Within PBEsol, AlBAs2 (No. 115) (at 4 GPa) is found to have an a of 3.597 Å, a c-axis lattice parameter of 5.366 Å, a theoretical density of 4.489 g/cm3, a mean nearest-neighbour (NN) spacing of 2.187 Å, a shortest As nearest-neighbour distance of 2.124 Å and a longest As bond length in the first coordination shell of 2.376 Å.